Calculated properties

At the r2SCAN level, epsilon-FeSi(001) (slab thickness = 6.7 Å) (remark: doubtful) shows an electron work function of 4.62 eV. According to PBE, CrO12Te2W in Pmm2, #25 (remark: doubtful) has a formation energy of -1.21 eV atom⁻¹. At the PBE level, Si2TaY(010) in Pmc21, #26 (slab thickness = 5.3 Å) shows an electron work function of 3.50 eV. According to AM05, GePb in F-43m, #216 has a calculated bandgap energy of 0.00 eV.